{"compound": "Os/Ru(0001) under +2% strain at 275 °C and 10000 Pa", "method": "RPBE", "energy of the most favorable exchange with the second layer [eV]": -0.18, "O + H reaction barrier [eV]": 1.68, "ΔE‡(OH + H) [eV]": 0.82}
{"compound": "Cu/Ir(111) under +1% strain at 150 °C", "method": "VASP (RPBE)", "energy of the most favorable exchange with the second layer [eV]": 0.73, "adsorbate–substrate stretch frequency of on-top CO [cm^-1]": 398, "vibrational frequency of the C–O stretch of CO on the atop site [cm^-1]": 2052, "desorption temperature [K]": 217, "CO* coverage [ML]": 0.001}
{"compound": "Os(0001) at 400 °C and 10000 Pa", "method": "Our DFT code (PBE)", "energy of the most favorable exchange with the second layer [eV]": 0.00, "O + H reaction barrier [eV]": 1.58, "ΔE‡(OH + H) [eV]": 0.79, "log10(time to clean [s])": -1.40}
{"compound": "Pt/Rh(111) at −2% strain, 250 °C, 10000 Pa", "method": "VASP (RPBE)", "energy of the most favorable exchange with the second layer [eV]": 0.26, "O + H reaction barrier [eV]": 0.95, "ΔE‡(OH + H) [eV]": 0.52, "log10(time to clean [s])": -2.67}
{"compound": "Pt3Au/Pt(111), 400 °C, 100 Pa", "method": "VASP (RPBE)", "energy of the most favorable exchange with the second layer [eV]": 0.37, "ΔE‡(OH + H) [eV]": 0.68, "log10(time to clean [s])": -2.08}
{"compound": "Au(111) at 165 °C and 100 Pa", "method": "VASP (RPBE)", "energy of the most favorable exchange with the second layer [eV]": 0.00, "O + H reaction barrier [eV]": 0.70, "ΔE‡(OH + H) [eV]": 0.22, "log10(time to clean [s])": 7.66}
{"compound": "Ir3Pt/Ir(111)", "method": "Our DFT code (PBE)", "energy of the most favorable exchange with the second layer [eV]": 0.44, "OH adsorption energy relative to the scaling line [eV]": 0.13, "ORR overpotential [V]": 1.11, "dissolution potential (E_diss) [V]": 1.16}
{"compound": "Pt3Sn/Ru/Pt(111) at −2% strain, 150 °C", "method": "RPBE", "energy of the most favorable exchange with the second layer [eV]": 0.78}
{"compound": "Cu/Ir/Pd(111) at −2% strain, 190 °C", "method": "VASP (RPBE)", "energy of the most favorable exchange with the second layer [eV]": 0.05, "Ead of CO [eV]": -0.710, "adsorbate–substrate stretch frequency of on-top CO [cm^-1]": 408, "vibrational frequency of the C–O stretch of CO on the atop site [cm^-1]": 2045}
{"compound": "Pd₃Ge on Pd(111) at 285 °C and −2% strain", "method": "Our DFT code (PBE)", "energy of the most favorable exchange with the second layer [eV]": 0.19, "Ead of CO [eV]": -1.69, "adsorbate–substrate stretch frequency of on-top CO [cm^-1]": 435, "vibrational frequency of the C–O stretch of CO on the atop site [cm^-1]": 2063}
{"compound": "Pt/Ru(0001) at −1% strain, 25 °C, 10000 Pa", "method": "Our DFT code (PBE)", "energy of the most favorable exchange with the second layer [eV]": 0.52, "O + H reaction barrier [eV]": 0.66, "log10(time to clean [s])": -2.05}
{"compound": "Au₃Pd overlayer on Pd-covered Pt(111) held at 150 °C", "method": "VASP (RPBE)", "energy of the most favorable exchange with the second layer [eV]": 0.28, "Ead of CO [eV]": -0.926, "adsorbate–substrate stretch frequency of on-top CO [cm^-1]": 410, "vibrational frequency of the C–O stretch of CO on the atop site [cm^-1]": 2070}